* V_O near the a-HfO2/a-In2O3 interface, 5.4 Å into the amorphous HfO2 from interface 1, at a site bonded to 2 Hf: TASK (remark: one site in one model; shallow levels aren't counted; a nearby site is lower; a lower state of another sort isn't counted; a lower structure may be missing) Fermi-level-independent charge state in the band gap of amorphous In2O3 2 e